DFT results

Sb2 Sn4 Zr3 (C2), (001) facet, sites: 1
functional: RPA, on RPBE's structures
hydrogen adsorption energy in the random phase approximation: -0.09 eV

Mn3 Pt1 (P63/mmc), (0001) facet
functional: RPA, on RPBE's structures
hydrogen adsorption energy in the random phase approximation: -0.41 eV

Ge3 Pt1 Sr1 (I4mm), (112) facet, sites: 1
functional: RPA, on RPBE's structures
hydrogen adsorption energy in the random phase approximation: -0.09 eV

D024 HfPd3 (P63/mmc), (0001) facet
functional: RPA, on RPBE's structures
hydrogen adsorption energy in the random phase approximation: -0.65 eV
CO adsorption energy (RPA): -0.64 eV
E_ads(H) − E_ads(CO) (RPA): -0.02 eV

Al1 B1 Be1 (F-43m), (111) facet, sites: 1
functional: RPA, on RPBE's structures
hydrogen adsorption energy in the random phase approximation: -0.44 eV
CO adsorption energy (RPA): -0.58 eV
E_ads(H) − E_ads(CO) (RPA): 0.14 eV

Zr2TiC3 (P-3m1), (11-22) surface, sites: 1
functional: RPA, on RPBE's structures
hydrogen adsorption energy in the random phase approximation: -1.47 eV

Al1 Pt2 Zn1 (P4/mmm), (102) facet
functional: RPA, on RPBE's structures
hydrogen adsorption energy in the random phase approximation: -0.25 eV

kotulskite (palladium monotelluride), (10-10) facet, sites: 1
functional: RPA, on RPBE's structures
hydrogen adsorption energy in the random phase approximation: 0.29 eV
sulfur adsorption energy in the random phase approximation: 0.59 eV
RPA adsorption energy difference ΔE_H* − ΔE_S*: -0.29 eV

O1 Si1 Zr3 (Cmcm), (110) facet, sites: 1
functional: RPA, on RPBE's structures
hydrogen adsorption energy in the random phase approximation: -1.34 eV

rocksalt hafnium nitride, (100) facet, sites: 1
functional: RPA, on RPBE's structures
hydrogen adsorption energy in the random phase approximation: -0.51 eV

Bi1 Pd9 Ti2 (P4/mmm), (001) facet
functional: RPA, on RPBE's structures
hydrogen adsorption energy in the random phase approximation: -0.50 eV

Ag2 Pt3 (R-3m), (0001) facet
functional: RPA, on RPBE's structures
hydrogen adsorption energy in the random phase approximation: -0.54 eV
CO adsorption energy (RPA): -1.23 eV
E_ads(H) − E_ads(CO) (RPA): 0.69 eV